Calculated properties

Formula	Symmetry	Case	Theory	Remark	Result
monoclinic gallium oxide	-	Ca_Ga–Ti_Ga center, lowest-energy configuration for each charge state	HSE06 hybrid DFT	not checked against measurements	relaxation volume (charge +1, Fermi level at the valence band top) 14.2 Å³; relaxation volume (charge +1, Fermi level at the conduction band bottom) 21.6 Å³
amorphous indium gallium zinc oxide (In:Ga:Zn = 2:1:1 in atomic ratio) with interstitial hydrogen	-	171-atom supercell, sample 7	DD-PBE0 + transition-state theory with r²SCAN prefactors	a learned potential made the glass; the activation energy is too high, to judge by measurements	log10 of the defect's diffusivity in cm²/s (charge +1, at 100 °C) -16.3; log10 of the defect's diffusivity in cm²/s (charge +1, at 200 °C) -13.0
Co(CO)₂ on Al/Co-terminated CoAl(110) with 6.6 preadsorbed CO per nm²	-	supercell area of 0.91 nm²	r²SCAN+rVV10//rev-vdW-DF2	the same calculation in rev-vdW-DF2 missed its lab check on clean surfaces; the energy of spin polarization is rev-vdW-DF2's; the program warned about an electronic state; the layer rearranges into a higher form than its reference, and a lower one may exist; the slab's lower magnetic state isn't used	formation energy (against Co(s), CH4(g), H2O(g) and H2(g)) 3.90 eV
α-Al2O3	R-3c	Si on Al's site next to Zn on Al's site, charge 0	r2SCAN meta-GGA	-	Bader charge of O (mean over 3 atoms 1.5 Å from the defect's centre) -1.64 e; Bader charge of O (mean over 3 atoms 2.7 Å from the defect's centre) -1.59 e; Bader charge of Al (mean over 2 atoms 2.8 Å from the defect's centre) 2.53 e; Bader charge of O (mean over 3 atoms 2.8 Å from the defect's centre) -1.67 e; Bader charge of Al (mean over 3 atoms 3.0 Å from the defect's centre) 2.52 e; Bader charge of O (mean over 2 atoms 4.6 Å from the defect's centre) -1.68 e
Ru(0001), with a full layer of H in fcc hollows	-	Si atom (bonded to H and N, and to 3 Ru of the surface) of intact adsorbed SiH3(NEt2), coverage 0.99 per nm²	r²SCAN ΔSCF on r²SCAN+rVV10 geometries	not checked against measurements	core-level Si 2p3/2 binding-energy shift (relative to Si bonded to 3 H and N in gaseous SiH3(NEt2), after adding the adsorbate-free surface's work function) -1.16 eV; initial-state part of the Si 2p3/2 shift (relative to Si bonded to 3 H and N in gaseous SiH3(NEt2), after adding the adsorbate-free surface's work function) 1.81 eV; final-state (screening) part of the Si 2p3/2 shift (relative to Si bonded to 3 H and N in gaseous SiH3(NEt2), after adding the adsorbate-free surface's work function) -2.97 eV
a-Si₃N₄ with 4.3 NH₂/nm² and 4.3 NH/nm²	-	etch step (*N)2(*NH)SiF + HF(g) + HF(g) → (*N)(*NH)SiF2 + *NH + HF(g) (HF breaking the Si-N back bond (to *N), with a second HF as the proton's relay), site: Si, initial bonds: F 1.61 Å, N 1.70 Å, N 1.78 Å, N 1.82 Å, bond broken: 1.78 Å, cell area: 1.16 nm²	RPBE//r²SCAN+rVV10	not checked against measurements; a better way to the gas may need less; its edge-sharing tetrahedra may be unusually reactive; one patch of a glass that a learned potential made; one site of one small amorphous model; the surface is metastable, as it has a lower form	desorption energy of the gaseous product 0.30 eV
polar orthorhombic (Pca21) HfO₂ with Sr on 6.25% of the cation sites and Nb on 12.5% of the cation sites	-	at zero stress, one Hf₂₆Nb₄Sr₂O₆₄ SQS realization, spatially uniform switching, roles of polar and spacer layers exchanged	HSE06 on r²SCAN+rVV10 geometries	not checked against measurements; may be too low, as this method's own top may lie elsewhere	switching barrier 13.3 meV per formula unit
Pt	Fm-3m	in tension along [111], other stresses relaxed	RPBE	sensitive to the electronic smearing; past the first instability in r2SCAN	true tensile stress (at 20% tensile strain) 19.7 GPa; true tensile stress (at 22.5% tensile strain) 19.9 GPa; true tensile stress (at 25% tensile strain) 19.8 GPa; true tensile stress (at 27.5% tensile strain) 19.4 GPa
tantalum arsenide	I4₁md, tetragonal	isolated 0.59 nm thick (001) slab, 4-atomic-layer slab, asymmetric termination, ordered F adsorption on the Ta-terminated top side at a coverage of 8.4 × 10¹⁴ atoms/cm²	r2SCAN meta-GGA	this method missed its lab check on elements' work functions	work function (mean of the top and bottom faces) 5.59 eV
gallium nitride	-	Zn_Ga–V_Ga center, spin magnetic moments of 3 and 2 μB in charge states -1 and -2, respectively	HSE06 + one-dimensional multiphonon theory	the spin is unsure; the pair isn't bound at some charges; from an extrapolated curve; other routes probably dominate; such values missed their lab check badly, and real capture can be far faster	direct multiphonon capture cross-section at 300 K (electron capture at charge -1) 2e-23 cm²; direct multiphonon capture cross-section at 150 K (electron capture at charge -1) 1.9e-24 cm²; direct multiphonon capture cross-section at 450 K (electron capture at charge -1) 1.3e-22 cm²; direct multiphonon capture coefficient at 300 K (electron capture at charge -1) 5.2e-16 cm³/s; activation energy of the capture cross-section near 300 K (electron capture at charge -1) 0.11 eV
extra titanium atom in organosilicate glass (SiCOH) in which every Si bears one methyl group	-	q = +1, mean over supercells	DD-PBE0 on r²SCAN geometries	not checked against measurements; the glass is a bond-switching model; a saddle is unconfirmed; an electronic state is unsure; a lower path may be missing	barrier to migrate 10 Å from its lowest site 2.02 eV
amorphous InGaZnO₄ with an amorphous Al₂O₃ overlayer	-	Ga atom (bonded to 4 O at 1.77 to 1.94 Å; 2.7 Å from the defect's centre; 0.5 Å into the amorphous InGaZnO4 from the interface) at an O vacancy (charge +2; 0.2 Å into the amorphous InGaZnO4 from the interface) in a stack	r²SCAN ΔSCF on HSE06 geometries	atoms' shifts narrowly missed their lab check; one small model of the interface; includes a wider rearrangement of the stack; not converged with the cell's size	core-level Ga 2p binding-energy shift (relative to the same atom without the defect) 0.89 eV
amorphous In-Zn mixed oxide with a molar In-to-Zn ratio of 1:5	-	hydroxyl's O at interstitial H (charge +1)	LAK with a full core hole on r²SCAN geometries	such values missed their lab check; a learned potential made the glass; some sites include a lasting rearrangement of the glass	onset of the O K-edge absorption (where the cross-section reaches 0.25 Mb, with 1 eV broadening, calibrated to ZnO's measured peak, mean over 27 sites) 533.38 eV; onset of the O K-edge absorption (where the cross-section reaches 0.25 Mb, with 1 eV broadening, calibrated to ZnO's measured peak, lowest of 27 sites) 531.99 eV; onset of the O K-edge absorption (where the cross-section reaches 0.25 Mb, with 1 eV broadening, calibrated to ZnO's measured peak, highest of 27 sites) 534.00 eV; scatter (1σ) of the onset of the O K-edge absorption (over 27 sites) 0.38 eV; onset of the O K-edge absorption (where the cross-section reaches 0.25 Mb, with 1 eV broadening, calibrated to ZnO's measured peak, mean over the 6 sites where it's bonded to 1 In and 2 Zn) 533.43 eV; onset of the O K-edge absorption (where the cross-section reaches 0.25 Mb, with 1 eV broadening, calibrated to ZnO's measured peak, mean over the 19 sites where it's bonded to 3 Zn) 533.37 eV
amorphous Ga-Zn mixed oxide with a molar Ga-to-Zn ratio of 5:1	-	O atom (bonded to 3 Ga; 3.98 Å from the defect) at interstitial H (charge -1; as a hydroxyl; nearest metals Zn at 2.5 Å, Ga at 2.5 Å, Zn at 2.6 Å, Ga at 2.8 Å and Ga at 3.0 Å)	r2SCAN meta-GGA	such values missed their lab check; a learned potential made the glass; metals trap two of the electrons	quadrupole coupling C_Q of ¹⁷O 5.39 MHz; field-gradient asymmetry η 0.08
hydroxylated bixbyite In2O3(111), with 3.4 bridging OH per nm²	-	reaction O-GaEt2* + H2O → O-GaEt(OH)* + C2H6 (co-reactant's ligand exchange; following O-H* + GaEt3 → O-GaEt2* + C2H6; the grafted Ga is bonded to one O and one OH of the surface), 1.78 nm² cell	transition-state theory on HSE06-D3(BJ)//r²SCAN+rVV10	r2SCAN+rVV10 missed its lab check on barriers; a higher saddle may lie on the way; the barrier may be largely the molecule's release from another site	log10 of the rate of crossing the barrier in s⁻¹ (from the gas at 1 Torr, per free site, 200 °C) -1.2; log10 of the rate of crossing the barrier in s⁻¹ (from the gas at 1 Torr, per free site, 300 °C) -0.7; log10 of the rate of crossing the barrier in s⁻¹ (from the gas at 1 Torr, per free site, 400 °C) -0.3; log10 of the rate constant of crossing the barrier in s⁻¹ (from the adsorbed state, 100 °C) -3.6; log10 of the rate constant of crossing the barrier in s⁻¹ (from the adsorbed state, 200 °C) -0.1; log10 of the rate constant of crossing the barrier in s⁻¹ (from the adsorbed state, 300 °C) 2.2
silicon carbide	F4̄3m, cubic	Si-site Ni in the core of the 90° Si-core Shockley partial, Burgers vector 1/6⟨112⟩, line along ⟨110⟩, glide plane (111), core structure: glide set, with the double-period reconstruction, one defect per 12.3 Å of line	HSE06 on r²SCAN geometries	not checked against measurements	transition level above the bulk valence band (0/-1, in the bulk) 0.92 eV